Computed values

H4MnSOCl2 in C2; DFT (LDA); net magnetization: 0.6 μB per atom
Cs2CdGeSO3 in P1; MACE-MPA-0 (machine-learned potential); S-wave velocity of the polycrystalline material: 1.676 km s⁻¹; Debye temperature from elastic constants: 195.1 K